- Ba<sub>2</sub>AgSi<sub>3</sub> (Fmmm, #69): r2SCAN Fermi-level density of states 0.17 per eV per atom
- CaAgGa (Pnma): r2SCAN shortest Ag–Ga bond length 2.67 angstrom, shortest Ca–Ag bond length 3.14 angstrom
- Zr3MoAl8 (R3m): r2SCAN ρλ along the worst axis 26.5 ×10⁻¹⁶ Ω m²
- MgTiSn(PO4)3 (R3c): r2SCAN+U shifted to the HSE06 gap n<sub>∞</sub> 1.67, electronic part of the relative permittivity (ε<sub>el</sub>) 2.78, real part of the complex refractive index at 589 nm 1.69, optical birefringence (λ → ∞) 0.016, double refraction for 589 nm light 0.015, E<sub>onset</sub> (direct absorption, α = 1/μm) 2.97 eV
- Ba2Zn2Al (C2/m): r2SCAN optical dielectric constant (real part, 633 nm) -3.0, imaginary part of the dielectric function at 633 nm 13
- LiYCu2As2 (P-3m1): r2SCAN Y-4d N(E<sub>F</sub>) per eV per Y atom 0.12, Cu-3d N(E<sub>F</sub>) per eV per Cu atom 0.021, As-4s N(E<sub>F</sub>) per eV per As atom 0.001, As-4p N(E<sub>F</sub>) per eV per As atom 0.051
- CoPd<sub>2</sub> (I4/mmm, #139): r2SCAN average QTAIM charge of Co 0.49 e, average QTAIM charge of Pd -0.24 e
- Mg<sub>14</sub>MnCrO<sub>16</sub> (Pmmm, #47): r2SCAN+U electron m* (∥ a) 0.65 m₀, electron effective mass along b 0.95 m₀, effective mass of electrons along the crystallographic c axis 0.99 m₀
- C<sub>17</sub>H<sub>13</sub>NO (P-1, #2): r2SCAN+rVV10 electron effective mass m* 4.00 m₀
- Ac<sub>2</sub>AsH<sub>2</sub>Cl (P-3m1, #164): r2SCAN r2SCAN band gap without spin-orbit coupling 1.79 eV
- Na4NpS5 (I4/m): r2SCAN magnetic moment per atom 0.00 μB/atom
- Ta<sub>10</sub>TeSe<sub>3</sub> (P4mm, #99): r2SCAN+rVV10 calculated fundamental gap including spin–orbit effects 0.00 eV